DFT results

Within harmonic transition-state theory on rev-vdW-DF2, the NH(a) → H(a) + N(a) dissociation step on the Mo(321) facet (remark: this method missed its lab check on barriers) is found to have a log10 k_fwd (s⁻¹) at 200 °C of 4.3, a log10 k_fwd (s⁻¹) at 300 °C of 5.8, a log10 k_fwd (s⁻¹) at 400 °C of 6.9 and a 300 °C reverse rate constant per site at unit coverages, log10(k/s⁻¹) of 2.6. Within harmonic transition-state theory on optB88-vdW//rev-vdW-DF2, the reaction RuO(Cp)* → RuO* + (Cp)* on Ru(10-15) (remark: the same calculation in rev-vdW-DF2 missed its lab check on barriers; the barrier may be too low, as DFT didn't follow the whole path) is found to have a log10 k_fwd (s⁻¹) at 200 °C of 10.3, a log10 k_fwd (s⁻¹) at 300 °C of 10.8, a log10 k_fwd (s⁻¹) at 400 °C of 11.1 and a 300 °C reverse rate constant per site at unit coverages, log10(k/s⁻¹) of 7.4. Within harmonic transition-state theory on rev-vdW-DF2, the elementary step Rh(CH2CHCH2)3* → Rh(CH2CHCH2)2* + CH2CHCH2* on Rh(111) at an O precoverage of 5.1 nm⁻² (supercell area of 1.57 nm²) (remark: this method missed its lab check on clean surfaces' barriers; only an estimate, as no saddle converged; may be too fast, as any rise to the separated fragments isn't counted) is found to have a log10 k_fwd (s⁻¹) at 200 °C of 7.6, a log10 k_fwd (s⁻¹) at 300 °C of 8.5 and a log10 k_fwd (s⁻¹) at 400 °C of 9.1. the reaction CH2CHCH2* → CH2CHCH* + H* on Ir(111) was studied in harmonic transition-state theory on optB88-vdW//rev-vdW-DF2 (remark: the same calculation in rev-vdW-DF2 missed its lab check on barriers), where its log10 k_fwd (s⁻¹) at 200 °C equals 7.3, its log10 k_fwd (s⁻¹) at 300 °C equals 8.2, its log10 k_fwd (s⁻¹) at 400 °C equals 8.8 and its 300 °C reverse rate constant per site at unit coverages, log10(k/s⁻¹) equals 7.5.